Calculated properties

compound, case, theory, remark, result
polar o-Hf0.5Zr0.5O2 with 6.25% of the cations replaced by Al and 1.56% of the O sites left vacant as compensation, "lattice-matched to the polar phase's (001) plane under -3% biaxial strain, own minimum-energy orientation, cation disorder from a single Hf15Zr15Al2O63 SQS", HSE06 on r2SCAN+rVV10 geometries, not checked against measurements, calculated band gap (counting any defect levels) 5.16 eV
Pca2₁ HfO2 with Sc on 3.12% and Ta on 3.12% of the cation sites, "0 GPa, one Hf30ScTaO64 quasirandom supercell, spatially uniform +P to −P switching, tetragonal pathway", HSE06 on r2SCAN+rVV10 geometries, -, calculated band gap (at the transition state) 5.65 eV